Simulation summary

Ni2Si (Pnma), H trapped at a vacancy of Si, H next to 5 Ni
functional: r2SCAN
remark: not checked against measurements
binding energy of interstitial H to the vacancy (positive if they attract, without zero-point energy): 1.16 eV
binding energy of interstitial H to the vacancy (positive if they attract, with zero-point energy): 1.16 eV

titanium aluminum carbide Ti2AlC (P63/mmc, No. 194), H trapped at a vacancy of Ti, 3-fold Ti-coordinated H, one Al atom transferred from the Al to the Ti sublattice
functional: PBEsol on rescaled r2SCAN geometries
remark: not checked against measurements; the lone vacancy reconstructs, with one Al atom moved from its own site to a site of Ti
binding energy of interstitial H to the vacancy (positive if they attract, without zero-point energy): 0.67 eV
binding energy of interstitial H to the vacancy (positive if they attract, with zero-point energy from r2SCAN): 0.71 eV

RuSi (Pm-3m), H trapped at a vacancy of Si, H next to 2 Ru and 2 Si
functional: PBEsol on rescaled r2SCAN geometries
remark: not checked against measurements
binding energy of interstitial H to the vacancy (positive if they attract, without zero-point energy): 1.26 eV
binding energy of interstitial H to the vacancy (positive if they attract, with zero-point energy from r2SCAN): 1.32 eV

tungsten carbide W2C (P-31m, No. 162), H trapped at a vacancy of W, H with 3 W and 1 C neighbors
functional: r2SCAN+rVV10 on rescaled r2SCAN geometries
remark: not checked against measurements
binding energy of interstitial H to the vacancy (positive if they attract, without zero-point energy): 0.70 eV
binding energy of interstitial H to the vacancy (positive if they attract, with zero-point energy from r2SCAN): 0.62 eV

Ni-Al compound Ni2Al3 (P-3m1, No. 164), H trapped at a vacancy of Al, most stable of the nonequivalent Al vacancy sites, H neighboring 1 Ni
functional: r2SCAN+rVV10 on rescaled r2SCAN geometries
remark: not checked against measurements; includes the vacancy's move to another kind of site
binding energy of interstitial H to the vacancy (positive if they attract, without zero-point energy): 0.81 eV
binding energy of interstitial H to the vacancy (positive if they attract, with zero-point energy from r2SCAN): 0.85 eV

RhSi (Pnma), H trapped at a vacancy of Rh, H next to 1 Rh and 1 Si
functional: r2SCAN+rVV10 on rescaled r2SCAN geometries
remark: not checked against measurements
binding energy of interstitial H to the vacancy (positive if they attract, without zero-point energy): 0.52 eV
binding energy of interstitial H to the vacancy (positive if they attract, with zero-point energy from r2SCAN): 0.48 eV

Ru-Al compound RuAl (Pm-3m, No. 221), H trapped at a vacancy of Ru, H in 1-fold Ru coordination
functional: PBEsol on rescaled r2SCAN geometries
remark: not checked against measurements
binding energy of interstitial H to the vacancy (positive if they attract, without zero-point energy): 0.54 eV
binding energy of interstitial H to the vacancy (positive if they attract, with zero-point energy from r2SCAN): 0.60 eV

NiAl (Pm-3m), H trapped at a vacancy of Al, H next to 2 Ni and 2 Al, one Ni atom moved from its own site to a site of Al
functional: r2SCAN
remark: not checked against measurements; the lone vacancy reconstructs, with one Ni atom moved from its own site to a site of Al
binding energy of interstitial H to the vacancy (positive if they attract, without zero-point energy): 0.70 eV
binding energy of interstitial H to the vacancy (positive if they attract, with zero-point energy): 0.69 eV

titanium boride TiB2 (P6/mmm, No. 191), H trapped at a vacancy of Ti, H in 1-fold B coordination
functional: RPBE on rescaled r2SCAN geometries
remark: not checked against measurements
binding energy of interstitial H to the vacancy (positive if they attract, without zero-point energy): 1.13 eV
binding energy of interstitial H to the vacancy (positive if they attract, with zero-point energy from r2SCAN): 1.18 eV

RuTi (Pm-3m), H trapped at a vacancy of Ti, H next to 2 Ru and 2 Ti
functional: r2SCAN+rVV10 on rescaled r2SCAN geometries
remark: not checked against measurements
binding energy of interstitial H to the vacancy (positive if they attract, without zero-point energy): 0.97 eV

titanium aluminum nitride TiAlN2 (I41/amd, No. 141), H trapped at a vacancy of N, H with 3 Ti and 3 Al neighbors
functional: PBEsol on rescaled r2SCAN geometries
remark: not checked against measurements
binding energy of interstitial H to the vacancy (positive if they attract, without zero-point energy): 2.45 eV
binding energy of interstitial H to the vacancy (positive if they attract, with zero-point energy from r2SCAN): 2.57 eV

niobium nitride NbN (P-6m2, No. 187), H trapped at a vacancy of N, H with 6 Nb and 2 N neighbors
functional: r2SCAN+rVV10 on rescaled r2SCAN geometries
remark: not checked against measurements
binding energy of interstitial H to the vacancy (positive if they attract, without zero-point energy): 0.50 eV
binding energy of interstitial H to the vacancy (positive if they attract, with zero-point energy from r2SCAN): 0.66 eV

titanium silicide TiSi2 (Fddd, No. 70), H trapped at a vacancy of Si, H with 1 Si and 2 Ti neighbors
functional: r2SCAN+rVV10 on rescaled r2SCAN geometries
remark: not checked against measurements
binding energy of interstitial H to the vacancy (positive if they attract, without zero-point energy): 0.78 eV
binding energy of interstitial H to the vacancy (positive if they attract, with zero-point energy from r2SCAN): 0.81 eV

zirconium silicide ZrSi2 (Cmcm, No. 63), H trapped at a vacancy of Zr, H with 1 Si and 1 Zr neighbors
functional: r2SCAN
remark: not checked against measurements
binding energy of interstitial H to the vacancy (positive if they attract, without zero-point energy): 0.49 eV

Re (P63/mmc, No. 194), H trapped at a vacancy, H in 3-fold Re coordination
functional: RPBE on rescaled r2SCAN geometries
binding energy of interstitial H to the vacancy (positive if they attract, without zero-point energy): 0.42 eV
binding energy of interstitial H to the vacancy (positive if they attract, with zero-point energy from r2SCAN): 0.38 eV

molybdenum nitride MoN (Pnma, No. 62), H trapped at a vacancy of Mo, H in 1-fold N coordination
functional: RPBE on rescaled r2SCAN geometries
remark: not checked against measurements
binding energy of interstitial H to the vacancy (positive if they attract, without zero-point energy): 1.46 eV
binding energy of interstitial H to the vacancy (positive if they attract, with zero-point energy from r2SCAN): 1.41 eV